With LC-ωPBE, we obtain for ordered Cd$_{0.75}$Zn$_{0.125}$Hg$_{0.125}$S$_{0.75}$Te$_{0.25}$ [P1] a computed band gap of 5.75 eV.